When Ga4SrO7 [C2/c] (+1.5% strain along [010], no Poisson relaxation) is calculated with r2SCAN, the mean nearest-neighbour distance is 1.885 Å, the d_min(Ga–first shell) is 1.806 Å and the distance from Ga to its farthest first-shell neighbor is 1.891 Å. We ran r2SCAN on Al5GaN6 [P3m1] (-3% strain along [0001], no Poisson relaxation) and found that its mean nearest-neighbour distance is 1.863 Å, its d_min(N–first shell) is 1.848 Å and its distance from N to its farthest first-shell neighbor is 1.926 Å. When BiO2 [C2/c] (-2.4% strain along [100], no Poisson relaxation) is calculated with r2SCAN, the mean nearest-neighbour distance is 2.097 Å, the d_min(Bi–first shell) is 2.059 Å and the distance from Bi to its farthest first-shell neighbor is 2.301 Å. We ran r2SCAN on Mo5NbRh2 [P-4m2] (on the lattice of Ta5NbRh2) and found that its mean nearest-neighbour distance is 2.629 Å and its avg. NN distance at the Mo site (14 neighbors) is 2.987 Å. When ordered Hg0.375Cd0.625S0.625Se0.375 [P3m1] (using the Hg3Zn5S5Se3 cell parameters) is calculated with r2SCAN, the mean nearest-neighbour distance is 2.440 Å and the avg. NN distance at the Cd site (4 neighbors) is 2.448 Å. We ran r2SCAN+D3(BJ) on SiS2 [P42/nmc] (on the lattice of GeS2) and found that its mean nearest-neighbour distance is 2.173 Å and its avg. NN distance at the Si site (4 neighbors) is 2.173 Å. When ZnZrSb2 [Amm2] (using the ZrAlSb2 cell parameters) is calculated with r2SCAN, the mean nearest-neighbour distance is 2.809 Å and the avg. NN distance at the Zn site (7 neighbors) is 2.868 Å. When SrCdOTe [P63mc] (on the lattice of SrZnOTe) is calculated with r2SCAN, the mean nearest-neighbour distance is 2.344 Å and the first-shell ⟨d⟩ at the Cd site is 2.092 Å. We ran r2SCAN on ordered GaP0.8Sb0.2 [Cm] (using the Ga5As4Sb cell parameters) and found that its mean nearest-neighbour distance is 2.454 Å and its avg. NN distance at the P site (4 neighbors) is 2.456 Å. When RbYSTe [R3m] (on the lattice of CsYSTe) is calculated with r2SCAN, the mean nearest-neighbour distance is 3.077 Å and the avg. NN distance at the Rb site (6 neighbors) is 3.622 Å. When Cu2MgPd3 [P-3m1] (using the Pd3AgCu2 cell parameters) is calculated with r2SCAN, the mean nearest-neighbour distance is 2.682 Å and the avg. NN distance at the Mg site (12 neighbors) is 2.734 Å. We ran PBEsol on TiVRu2Si4 [P4/mmm] (on the lattice of TiVNi2Si4) and found that its mean nearest-neighbour distance is 2.515 Å and its avg. NN distance at the Ru site (12 neighbors) is 2.582 Å. We ran r2SCAN on HfCdN2 [R-3m] (using the ZnHfN2 cell parameters) and found that its mean nearest-neighbour distance is 1.982 Å and its avg. NN distance at the Cd site (2 neighbors) is 1.929 Å. We ran r2SCAN on Hg3Mg3S4Se2 [P3m1] (using the Cd3Hg3S4Se2 cell parameters) and found that its mean nearest-neighbour distance is 2.571 Å and its avg. NN distance at the Mg site (4 neighbors) is 2.546 Å. We ran r2SCAN+rVV10 on ordered SnSSe0.5Te0.5 [P3m1] (using the Zr2S2SeTe cell parameters) and found that its mean nearest-neighbour distance is 2.669 Å and its first-shell ⟨d⟩ at the Sn site is 2.638 Å. We ran r2SCAN on GaMo3C2 [P6_3/mmc] (using the V3GaC2 cell parameters) and found that its mean nearest-neighbour distance is 2.142 Å and its first-shell ⟨d⟩ at the Mo site is 2.072 Å.